Calculated properties

Task: estimate the r²SCAN result for perovskite lanthanum tungsten nitride.
Answer: shear modulus 57 GPa and Young's modulus 155 GPa

Task: estimate the r²SCAN result for rhombohedral In4HgP4S in R3m, no. 160.
Answer: volume 25.8 Å³/atom

Task: estimate the HSE06 result for cubic V2NbO7 in Pa-3, no. 205.
Answer: calculated least direct gap 0.28 eV

Q: What does r²SCAN give for rhombohedral Fe3MnSi4 in R3, no. 146?
A: The bulk modulus is 210 GPa.

Task: estimate the r²SCAN result for hexagonal PdHf4C3 in P6_3/mmc, no. 194 (temperature: 300) (remark: without scattering by electrons; metallic, and in good metals electrons carry most of the heat; the lattice part leaves out scattering by electrons, so may be too high).
Answer: lattice thermal conductivity in its best direction at 300 K by the Boltzmann equation in r2SCAN 8.88 W/(m K), mean lattice thermal conductivity with one isotope of each element at 300 K by the Boltzmann equation in r2SCAN 7.29 W/(m K), lattice thermal conductivity along a at 300 K by the Boltzmann equation in r2SCAN 8.88 W/(m K), lattice thermal conductivity along b at 300 K by the Boltzmann equation in r2SCAN 8.88 W/(m K) and lattice thermal conductivity along c at 300 K by the Boltzmann equation in r2SCAN 3.34 W/(m K)

Task: estimate the r2SCAN's bands fitted to HSE06's (with spin-orbit coupling) result for monoclinic InTeS in P2_1, no. 4 (temperature: 900, bands: hse06, carriers: electrons, doping: 19).
Answer: band gap of the bands used, in HSE06 with spin-orbit coupling 1.23 eV

Q: What does phonons at Γ and the response to a field (r2SCAN) give for Sr3AsP2 in P-62m (temperature: 600, bands: hse06, carriers: holes, doping: 19)?
A: The static permittivity, as AMSET was given it is 11.5 and the polar phonon's effective energy is 27 meV.

Task: estimate the r²SCAN result for tetragonal dichromium boride.
Answer: bulk modulus 314 GPa

Task: estimate the r2SCAN with independent particles and r2SCAN's gap result for β-magnesium molybdate (gap: own, wavelength: 589, thickness: 500).
Answer: spread of the onset of absorption between polarisations 0.18 eV, absorption coefficient at 589 nm 0.00 per μm, limiting solar efficiency of a film 500 nm thick 0.0 %, electronic permittivity by independent particles 4.11 and Abbe number 19.8

Q: What does r²SCAN give for orthorhombic ZrHfC in Imma, no. 74?
A: The formation energy is -0.75 eV/atom.

Q: What does Eliashberg theory (on r2SCAN's linear response, with PBEsol's spin-orbit correction) give for Ta4N5 in I4/m?
A: The coherence length without defects is 34 nm, the product of λ and the phonons' mean square energy in r2SCAN, with any correction for spin-orbit coupling is 850 meV² and the logarithmic mean energy of the phonons that couple in r2SCAN, with any correction for spin-orbit coupling is 9.5 meV.

Q: What does strained cells' stresses (r2SCAN+rVV10) give for β-potassium silyl?
A: The longitudinal modulus, as AMSET was given it is 30 GPa.

Q: What does r2SCAN+rVV10 give for monoclinic Sb2OSe2 in C2/m, no. 12?
A: The lattice thermal conductivity along a at 300 K by the Boltzmann equation in r2SCAN is 0.82 W/(m K), the lattice thermal conductivity along b at 300 K by the Boltzmann equation in r2SCAN is 4.48 W/(m K), the lattice thermal conductivity along c at 300 K by the Boltzmann equation in r2SCAN is 1.11 W/(m K), the free path beyond which half of the heat is carried at 300 K by the Boltzmann equation in r2SCAN is 12.8 nm, the mean lattice thermal conductivity with one isotope of each element at 300 K by the Boltzmann equation in r2SCAN is 2.13 W/(m K) and the share of the heat-carrying phonons' scattering that is by four-phonon collisions at 300 K by the Boltzmann equation in r2SCAN is 12.0 %.

Q: What does r2SCAN, with independent particles give for cubic Sc3SiC in Pm-3m, no. 221?
A: The film's extinction coefficient k at 365 nm is 2.59 and the film's refractive index n at 365 nm is 3.36.

Task: estimate the r²SCAN result for CaAl2SiN4 in I-42m.
Answer: bulk modulus 164 GPa

Q: What does r²SCAN give for the (100) surface of SrCa(O2)2 in C2/m?
A: The ionization potential is 5.32 eV.

Q: What does r²SCAN give for monoclinic CoSc2GeSi in C2/m, no. 12?
A: The shear modulus is 78 GPa and the Young's modulus is 190 GPa.

Task: estimate the r2SCAN+rVV10 result for the (0001) surface of PrGeO in R-3m.
Answer: surface energy 1.19 J/m2

Q: What does r²SCAN give for a (31-2)-oriented surface of monoclinic Ta2Ti3C4 in C2/m, no. 12?
A: The work function is 4.01 eV.

Task: estimate the r²SCAN result for the (20-1) surface of La2BC in C2/m.
Answer: work function 3.06 eV

Task: estimate the perturbation theory (r2SCAN) result for trigonal Mo2Te3Se in P3m1, no. 156.
Answer: electronic permittivity, as AMSET was given it 15.1

Task: estimate the Boltzmann equation in r2SCAN result for fergusonite lutetium orthoniobate in C2/c, no. 15.
Answer: share of the lattice thermal conductivity that is tunnelling between modes at 300 K by the Boltzmann equation in r2SCAN 8.00 %, ratio of the best direction's lattice thermal conductivity to the worst's at 300 K by the Boltzmann equation in r2SCAN 1.37, lattice thermal conductivity in r2SCAN at 300 K in the worst direction 4.04 W/(m K), mean width of the phonons, as a share of their frequency, at 300 K by the Boltzmann equation in r2SCAN 2.50 % and mean lattice thermal conductivity at 300 K by the Boltzmann equation in r2SCAN 4.95 W/(m K)

Task: estimate the r2SCAN+rVV10 result for a (010)-oriented surface of monoclinic GaMgAgTe3 in Cm, no. 8.
Answer: ionization potential 5.40 eV

Task: estimate the r²SCAN result for monoclinic HgBi2O4 in C2/m, no. 12.
Answer: bulk modulus 37 GPa

Task: estimate the r²SCAN result for a (100)-oriented surface of beta-europium(II) orthosilicate.
Answer: surface energy 0.87 J/m2

Q: What does r2SCAN+rVV10 give for a (01-15)-oriented surface of rhombohedral La4Te3S in R-3m, no. 166?
A: The work function is 2.86 eV.

Task: estimate the r2SCAN+rVV10 result for a (001)-oriented surface of monoclinic CuRbBr2 in C2/c, no. 15.
Answer: surface energy 0.23 J/m2

Task: estimate the phonons alone in r2SCAN, at 300 K result for tetragonal MoSc in P4/nmm, no. 129.
Answer: mean free path of electrons at 300 K in r2SCAN, with any correction for spin-orbit coupling 7.7 nm and phonon-limited resistivity at 300 K in r2SCAN, with any correction for spin-orbit coupling 18.98 μΩ cm

Task: estimate the r2SCAN, on the structure from r2SCAN0, of the electrons alone, at long wavelengths result for monoclinic MgTi2O10P2 in P2_1/c, no. 14.
Answer: refractive index in r2SCAN 1.886 and birefringence in r2SCAN 0.149

Task: estimate the r2SCAN's bands with HSE06's correction to the gap (with spin-orbit coupling) result for cubic BeZn3Te4 in P-43m, no. 215 (temperature: 900, carriers: electrons, doping: 19).
Answer: calculated band gap with spin-orbit coupling 2.51 eV

Task: estimate the r2SCAN+rVV10 result for pseudobrookite TiSc2O5.
Answer: volume 12.4 Å³/atom

Task: estimate the r2SCAN+rVV10 result for a (121)-oriented surface of tetragonal MgAg2SiTe4 in I-4, no. 82 (remark: may be polar).
Answer: surface energy 0.47 J/m2